At the PBEsol ΔSCF on HSE06 geometries level, an N atom (bonded to 1 Si at 1.76 Å and 3 Ga at 1.92 to 2.02 Å; 2.0 Å from the defect's centre; 0.9 Å into the GaN from the interface) at a Ga dangling bond (backed by three N) (charge 0; spin moment 1 μB; 0.6 Å into the GaN from the interface) in a stack of SiO2/GaN(1-100) (remark: atoms' shifts narrowly missed their lab check; one small model of the interface) shows a contribution of initial-state effects to the nitrogen 1s XPS shift compared with the same atom without the defect of 0.09 eV and a N 1s chemical shift due to final-state effects, relative to the same atom in the defect-free system of -0.15 eV.
At the HSE06 level, V_O with NH added, near the amorphous Al2O3/amorphous SiO2 interface (a-Al2O3 side of interface 1, d = 1.2 Å) (remark: one site in one model; the glass itself may hold the carrier; the passivant doesn't stay bonded at the defect; the defect moves or rebonds away from this site; an unsure charge correction; this method missed its lab check) shows a (+6/+4) charge transition level above the a-Al2O3 VBM of 0.03 eV.
At the LAK on r²SCAN geometries level, an O atom (bonded to 3 In; 3.58 Å from the defect) at an O vacancy with one H 3.7 Å away (charge -1; as H on metal; the missing O was bonded to 1 In, 1 Ga and 1 Zn; the metals nearest to the vacant site are In at 2.2 Å, In at 2.6 Å, Ga at 3.3 Å, Zn at 3.6 Å and Ga at 3.8 Å) in amorphous 2:1:1 indium-gallium-zinc oxide (remark: such values missed their lab check; a learned potential made the glass; it may ionize in a larger cell; metals trap two of the electrons, and in HSE06 such forms are almost never as stable as charge +1; includes a lasting rearrangement of the glass) shows a ¹⁷O NMR quadrupolar coupling parameter C_Q of 5.58 MHz.
At the r²SCAN level, ZnS (F-43m) (stretched along [111], otherwise unconstrained) shows a smallest zinc–sulfur separation at maximum stress between atoms that were neighbours at zero strain of 2.35 Å and a d_max(Zn–S) at peak stress over pairs that are neighbors at zero strain of 2.62 Å.
According to r²SCAN ΔSCF on r²SCAN+rVV10 geometries, an O atom (in C5H12CuNO; bonded to C and Cu) of the adsorbed product of the step Si-H* + Cu(dmap)2 → Si-Cu(dmap)* + Hdmap (dmap = 1-dimethylamino-2-propoxo) on Si(100)-(2×1), with one H on each dimer atom (coverage 0.85 per nm²) (remark: not checked against measurements; the product may have lower forms) has an O 1s core-level shift with respect to O bound to 2 H atoms in gaseous H2O of -5.68 eV, an O 1s BE shift, initial-state part (reference: O bonded to 2 H in gas-phase H2O) of -1.39 eV and a screening term in ΔE_B(O 1s) relative to O bound to 2 H in H2O(g) of -4.29 eV.
According to LAK on r²SCAN geometries, an O atom (bonded to 1 In and 3 Zn; 3.14 Å from the defect) at an O vacancy (charge +2; the missing O was bonded to 2 In and 2 Zn; nearest metals Zn at 2.4 Å, In at 2.5 Å, Zn at 2.7 Å, In at 2.8 Å and Zn at 2.9 Å) in amorphous In-Zn oxide (In:Zn = 1:1) (remark: such values missed their lab check; a learned potential made the glass) has a ¹⁷O NMR quadrupolar coupling parameter C_Q of -2.47 MHz.
According to PBEsol on r²SCAN+rVV10 geometries, a slab model of the orthorhombic Pca21 ZrO2 (001) surface (free-standing, 6 cation layers) (bulk P ∥ c, 1×2 cell, 2 × [OH⁻(ads) on the +P face, H⁺(ads) on the −P face] + 1 Zn_Zr + 1 V_O per 53 Å² cell, central layers doped) (remark: not checked against measurements; the doped film is only metastable; includes a rearrangement of a face) has a dissolution energy of wurtzite ZnO in the host, releasing monoclinic ZrO2 of 0.687 eV per Zn.
According to HSE06, vanadium (V, which isn't a vacancy) on Zn's site in wurtzite ZnO (P63mc) (in its lowest form at each charge) (remark: not checked against measurements) has a trap level E_t − E_v (3+/2+) of 0.73 eV, a d(E_T − E_V)/dp, +3/+2 level of -55 meV/GPa and a ∂(E_CBM − ε(+3/+2))/∂P of 71 meV/GPa.
According to HSE06-D3(BJ)//r²SCAN+rVV10 with a CCSD(T) cluster correction, the etch step (*O)2SiF2 + HCl(g) + NH3(g) → (*O)SiClF2 + *OH + NH3(g) (HCl breaking the Si-O back bond, with NH3 as the proton's relay) on hydroxylated (0001) surface of α-quartz SiO2 with 9.7 geminal Si-OH groups per nm² (supercell cross-section 1.44 nm²) (remark: r2SCAN+rVV10 missed its lab check on barriers; a higher saddle may lie on the way; the saddle covers only a later part of the step; the saddle covers only part of the step) has a backward activation energy E_a,b (adsorbed products as reference) of 0.27 eV.
At the r²SCAN+rVV10 level, Os-substituted 2H-MoTe2 (P63/mmc, 4.17% of Mo replaced, N_Os = 5.4×10²⁰ cm⁻³) (bulk layered crystal, periodic array of neutral dopants, at the undoped r2SCAN+rVV10 lattice, site symmetry mm2) (remark: not checked against measurements) shows a lattice strain Δc/c₀ at zero stress of -0.098 %, a strain ⊥ c expected on cell optimisation of 0.101 %, a (Δa/a)/N_dopant of 0.64 Å^3 and a computed bandgap shift caused solely by the dopants' lattice strain of -0.008 eV.
At the HSE06 level, B-site Si adjacent to a missing B atom (Si_B–v_B) in c-BN (charge 0, spin 1, about Cs symmetry, nucleus: N with 3 B at 1.52 to 1.53 Å, with the most spin) shows a ¹⁴N Fermi contact hyperfine constant of 26.3 MHz, a ¹⁴N dipolar HFCC A_dip (A∥ = A_iso + 2A_dip) of 18.1 MHz, a ¹⁴N nuclear quadrupole coupling constant of 2.70 MHz, an EFG asymmetry parameter η of 0.01, a net spin within the atom's Voronoi cell of 0.681 electrons and a s contribution to the site's PAW-sphere spin magnetisation of 0.027 electrons.
According to DD-PBE0 on HSE06 geometries, Ir on Al's site in α-Al2O3 (R-3c) (charge -3, spin 1/2, about C1 symmetry, nucleus: Al with 6 O at 1.84 to 1.97 Å, 4.44 Å from the atom with the most spin) (remark: this charge is never the stable one) has an aluminum-27 nuclear quadrupole coupling eQV_zz/h of -2.23 MHz and a net spin within the atom's Voronoi cell of 0.006 electrons.
According to r²SCAN + one-dimensional multiphonon theory with HSE06 coupling, Zn-site Mg adjacent to O-site N (Mg_Zn–N_O) in InGaZnO4 (P2/m) (ordered cation arrangement, O site bonded to 2 Ga and 2 Zn at 2.03 Å on average, net magnetization 1 μB (q = 0), 0 μB (q = -1)) (remark: the pair isn't bound at some charges; such values missed their lab check badly, and real capture can be far faster) has an electron trapping cross-section at 300 K, direct multiphonon mechanism, trap charge 0 before capture of 3.1e-16 cm².
At the ωB97X-D3(BJ) level, the reactant complex of the gas-phase ligand exchange Pt(CH3)2(cod) + AlI3 → Pt(CH3)(cod)I + Al(CH3)I2 (singlet; cod: 1,5-cyclooctadiene) shows an Al–C distance (bond formed in the reaction) of 2.73 Å and a Mayer bond order of the new Al–C bond made by the reaction of 0.19.
At the PBEsol level, Be and Ti co-doped wurtzite AlN (4.17% and 4.17% of cation sites, respectively) (zero pressure, one Al44Be2Ti2N48 SQS) shows a piezoelectrically stiffened longitudinal sound velocity along the c axis of 10.50 km/s.
According to PBEsol, intergranular diffusion of C in fcc Ir along the (321)[-111] symmetric tilt CSL boundary (Σ7) (remark: the same calculation in r2SCAN missed its lab check) has an activation enthalpy of diffusion in the [-111] direction, including any defect formation enthalpy of 0.67 eV, an activation enthalpy of diffusion in the [1-45] direction, including any defect formation enthalpy of 1.05 eV, an activation energy in the easiest direction minus the bulk value of -1.06 eV and a difference between grain-boundary and bulk activation energies plus segregation energy (lowest-barrier direction) of -2.44 eV.